Simulation summary

MS2 gives Ru₂Pt₅Ge₂Si₂ (P3m1) a density of states within about 0.4 eV of the Fermi energy of 0.462 states/eV per atom.

WC predicts that a (112̄0) slab of niobium monosulfide (NbS) (P6̄m2) (4.9 Å film) has a density of states within about 0.2 eV of the Fermi energy of 0.211 states/eV per atom.